compound	symmetry	case	functional	remark	surface energy [J/m²]
(100)-oriented AuNbHf surface	P4/nmm, #129	3.4-Å-thick slab	GGA-PBEsol	-	2.2
Ta2RuFe3	P63/mmc	(10-10) surface, 12.4 Å film	r²SCAN	-	2.7
(110)-oriented GaAgPd$_2$ surface	P4/mmm, #123	6.2-Å-thick slab	r²SCAN	-	1.2
(110)-oriented Ga$_2$ZnIr$_3$ surface	P4/mmm, #123	6.4-Å-thick slab	PET-MAD-S 1.6 (machine-learned potential)	-	1.9
(101)-oriented ThCr2Si2-type Ru$_2$BaAs$_2$ surface	I4/mmm, #139	3.9-Å-thick slab	r²SCAN+rVV10	doubtful: it includes the strain energy of another functional's geometry	1.5
(110)-oriented Rh$_5$HfY$_4$ surface	P4/mmm, #123	4.7-Å-thick slab	r²SCAN	-	1.3
rock-salt ZnO	Fm-3m	(110) surface, 9.1 Å film	PBEsol+D3	doubtful: it includes the strain energy of another functional's geometry	2.2
Sr2CeO4	Pbam	(100) surface, 15.2 Å film	r²SCAN	-	1.2
MgS2	Pa-3	(001) surface, 9.1 Å film	GGA-PBEsol	-	0.5
(100)-oriented NbZr$_2$ surface	P4/nmm, #129	8.3-Å-thick slab	optPBE-vdW	doubtful: it includes the strain energy of another functional's geometry	1.8
(10$\bar{1}$0)-oriented SrKSb surface	P6$_3$/mmc, #194	10.0-Å-thick slab	GGA-PBEsol	-	0.9
(100)-oriented CoZr$_3$Ge$_2$ surface	Pnma, #62	10.6-Å-thick slab	MACE-MPA-0 (machine-learned potential)	-	1.7